Simulation summary

Crystal & Space group & Case & Theory & Remark & Electron effective mass [electron masses] \\
\hline
orthorhombic ZnGeN$_{2}$ & - & biaxially strained by +2.4% in the (010) plane, cell otherwise fixed & PBE & - & 0.14 \\
Cd5STe4 & R3m & - & LDA & doubtful: the gap is so narrow that the bands may be inverted & 0.05 \\